Simulation summary

With PET-OMat-S (machine-learned potential), we obtain for α-Zr ((101̄0) plane strained biaxially by +3%, remaining dimensions unchanged) an E_strain of 25.75 meV per atom and an average of the two in-plane principal stresses (tension taken as positive) of 5.642 GPa.